formula; case; functional; remark; out-of-plane IR intensity per cell [km/mol]
amorphous SiO2 with a surface OH density of 4.1 nm⁻²; band of the wag of CH2 bonded to C and N (2 modes per cell) at the reacting site after the step O-H* + SiMe3(NC4H8) → O-SiMe2(NC4H8)* + CH4, computational cell 1.5 nm² in area; rev-vdW-DF2; "not checked against measurements; one small patch, and a learned potential made the glass; the product may have lower forms"; 0.6
hydroxylated α-Al2O3(1-102) surface with 4.1 terminal and 4.1 bridging OH groups per nm²; "band of the bend of OH bonded to three Al (the lower in wavenumber of 2 such; 4 modes per cell) at the reacting site before the step O-H* + HfCl4 → O-HfCl3* + HCl, computational cell 1.2 nm² in area"; PBEsol; not checked against measurements; 33
bare (110)-oriented Mo; "band of the Mo-O stretch of O bonded to C and three Mo (mixed with the skeletal bend at Mo bonded to 10 Mo and O; the lower in wavenumber of 2 such; one mode per cell) at the reacting site before the step OMe* → O* + CH3* (earlier: OMe is adsorbed alone), computational cell 1.1 nm² in area"; rev-vdW-DF2; not checked against measurements; 0.1
bare (0001)-oriented Ru; band of the symmetric Ru-C stretch of CH3 bonded to three Ru (one mode per cell) at the reacting site before the step Me* → CH2* + H* (earlier: Me is adsorbed alone), computational cell 1.0 nm² in area; PBEsol; not checked against measurements; 0.0
HfO2(-111) (monoclinic, clean surface); "band of the antisymmetric N-C stretch of CH3 bonded to N (mixed with the rock of CH3 bonded to N; the higher in wavenumber of 2 such; one mode per cell) at the reacting site after the step SiMe2(NMe2)2 → SiMe2(NMe2)* + NMe2*, computational cell 1.3 nm² in area"; PBEsol; "not checked against measurements; the product may have lower forms"; 0.0
bare (111)-oriented Rh; "band of the rock of CH3 bonded to Si (mixed with the antisymmetric Si-C stretch of CH3 bonded to Si; the lower in wavenumber of 2 such; 3 modes per cell) at the reacting site after the step SiMe3(NMe2) → SiMe3* + NMe2*, computational cell 1.0 nm² in area"; r2SCAN+rVV10; "not checked against measurements; the product may have lower forms"; 0.9
otherwise H-passivated (111) surface of Si; band of the antisymmetric Si-H stretch of SiH3 bonded to Si (4 modes per cell) at the reacting site after the step Si2H6(g) → SiH3* + SiH3* (at two neighbouring top atoms (bare Si and bare Si)), computational cell 1.2 nm² in area; PBEsol; "not checked against measurements; the product may have lower forms"; 0.6
fully passivated Ge(100)-2×1 with one OH on each dimer atom along one side of the row and one H on each along the other; "band of the torsion of CH3 bonded to C (mixed with the skeletal bend at N bonded to two C and Hf; skeletal bend at Hf bonded to three N and O; one mode per cell) at the reacting site after the step O-H* + Hf(NEtMe)4 → O-Hf(NEtMe)3* + HNEtMe, computational cell 1.3 nm² in area"; rev-vdW-DF2; "not checked against measurements; the product may have lower forms"; 7.1
β-Si3N4(0001) with NH2 and NH coverages of 6.0 and 6.0 nm⁻²; band of the symmetric N-H stretch of hydrogen-bonded NH2 bonded to Hf and Si (one mode per cell) at the reacting site after the step N-H* + HfCl4 → N-HfCl3* + HCl, computational cell 1.5 nm² in area; r2SCAN+rVV10; "not checked against measurements; the product may have lower forms"; 13
AlN(10-10), with one OH on each top Al and one H on each top N; "band of the C-H stretch of CH3 bonded to N (the 3rd highest in wavenumber of 3 such; one mode per cell) at the reacting site after the step O-H* + Hf(NMe2)4 → O-Hf(NMe2)3* + HNMe2, 0.9 nm² cell"; r2SCAN+rVV10; "not checked against measurements; noisy force constants; the product may have lower forms"; 7.8
amorphous InGaZnO4 with a surface OH density of 6.9 nm⁻²; "band of the Ga-O stretch of OH bonded to Ga and W (mixed with the antisymmetric W-F stretch of F bonded to W; Ga-F stretch of F bonded to Ga and W; one mode per cell) at the reacting site before the step O-WF5* + H2O → O-WF4(OH)* + HF (earlier: WF6 binds at O-H and loses F as HF), computational cell 1.2 nm² in area"; rev-vdW-DF2; "not checked against measurements; one small patch, and a learned potential made the glass"; 5.1
bare (111)-oriented Ir; "band of the bend of IrH bonded to 9 Ir and Si (the higher in wavenumber of 2 such; one mode per cell) at the reacting site after the step SiH3* → SiH2* + H* (earlier: SiH4 dissociates at its bond to H), computational cell 1.0 nm² in area"; r2SCAN+rVV10; "not checked against measurements; one H had left the Si atom beforehand, which the equation doesn't show; the product may have lower forms"; 0.5
(2×1)-O on W(110), 0.5 ML, threefold hollow adsorption; band of the symmetric Si-C stretch of CH3 bonded to Si (one mode per cell) at the reacting site after the step SiMe3(NMe2) → SiMe3* + NMe2*, computational cell 1.1 nm² in area; PBEsol; "not checked against measurements; the product may have lower forms"; 0.8